Computed values

LDA (VWN) predicts that MgTaCu4 [F-43m] has a near-Fermi-level density of states (DOS, window half-width ≈ 0.2 eV) of 0.712 states/eV per atom. r2SCAN+D3(BJ) predicts that zinc-blende CaAs has a near-Fermi-level density of states (DOS, window half-width ≈ 0.2 eV) of 3.745 states/eV per atom and an avg. Fermi velocity v_F of 0.786 10⁵ m/s.